Calculated properties

When a 3-atom Mg cluster on the bare m-HfO2(-111) surface (most favorable adsorption geometry found, cluster unreacted with the surface) is calculated with r²SCAN+rVV10 (remark: this method missed its lab check), the energy per atom relative to the bulk metal is 0.56 eV and the binding energy per atom against free atoms (positive if bound) is 1.26 eV.
We ran rev-vdW-DF2 on a 4-atom Nb cluster on monolayer MoTe2 (lowest form found, unreacted with the surface) (remark: the same calculation in r2SCAN+rVV10 missed its lab check) and found that its energy per atom relative to the bulk metal is 2.77 eV.